Calculated properties

Within r2SCAN, cubic HoIn (Pm3̄m) is found to have a perceptual lightness L* of 82, an a* (CIELAB colour) of 1, a b* of -2 and a CIELAB chroma C* of 2.
Within r2SCAN, rhombohedral Ba₃Ni₇Al₂ (R3̄m) is found to have a perceptual lightness L* of 77, an a* (CIELAB colour) of 3, a b* of 3 and a CIELAB chroma C* of 4.
tetragonal La₂TiIr₄Ga₃ (P4̄m2) was studied in r2SCAN, where its perceptual lightness L* equals 76, its a* (CIELAB colour) equals -1, its b* equals -2 and its CIELAB chroma C* equals 2.
tetragonal Zr₅CoRu₄ (P4/mmm) was studied in r2SCAN, where its perceptual lightness L* equals 76, its a* (CIELAB colour) equals 2, its b* equals 1 and its CIELAB chroma C* equals 2.
Within r2SCAN, monoclinic Pd₈AuBi₂ (C2/m) is found to have a perceptual lightness L* of 82, an a* (CIELAB colour) of 0.00, a b* of 3 and a CIELAB chroma C* of 3.
monoclinic Cu₅Au₇ (C2/m) was studied in r2SCAN, where its perceptual lightness L* equals 84, its a* (CIELAB colour) equals 1, its b* equals 9 and its CIELAB chroma C* equals 9.
tetragonal MgHf₄N₅ (I4/m) was studied in r2SCAN, where its perceptual lightness L* equals 89, its a* (CIELAB colour) equals -5, its b* equals 23 and its CIELAB chroma C* equals 24.
Within r2SCAN, tetragonal Zr₃Rh₂Pd (P4/mmm) is found to have a perceptual lightness L* of 73, an a* (CIELAB colour) of 9, a b* of 18 and a CIELAB chroma C* of 20.
monoclinic Ba₃Au₄Si₄ (C2/m) was studied in r2SCAN, where its perceptual lightness L* equals 75, its a* (CIELAB colour) equals 2, its b* equals 14 and its CIELAB chroma C* equals 14.
trigonal Ra₂SrN₂ (P3̄m1) was studied in r²SCAN+rVV10, where its perceptual lightness L* equals 59, its a* (CIELAB colour) equals 17, its b* equals -7 and its CIELAB chroma C* equals 18.
orthorhombic ThSiH (Cmcm) was studied in r2SCAN, where its perceptual lightness L* equals 74, its a* (CIELAB colour) equals 2, its b* equals 5 and its CIELAB chroma C* equals 5.
orthorhombic Ti₆AuC₄ (Cmcm) was studied in r2SCAN, where its perceptual lightness L* equals 73, its a* (CIELAB colour) equals 1, its b* equals -2 and its CIELAB chroma C* equals 2.